## lead titanium hafnium oxide Pb2TiHfO6 [P4/mmm]
LDA+U results
direction-averaged hole mass mh (harmonic mean): 0.435 m_e

## GeCSi2O8 [C2]
PW91 results
average electron effective mass: 0.69 m_e

## Mn2AsPS6, 2D form
DFT (PBEsol) results
lattice parameter a: 5.886 Å
mean nearest-neighbour distance: 2.184 Å
z_max − z_min of the atomic positions: 3.096 Å

## ScGa2Al3N6 [P3m1]
DFT (PBEsol) results
ρ_calc: 4.251 g/cm^3
mean nearest-neighbour distance: 1.923 Å
lattice parameter a: 3.192 Å
c lattice constant: 15.47 Å
average distance from the Sc site to its 4 nearest neighbors: 2.032 Å